First-principles data

[PBEsol] NbCr2Ga (Ama2) (remark: doubtful): Cr3Ga–Nb3Ga mixing energy (Pm-3n endmembers as reference) = 75.06 meV per atom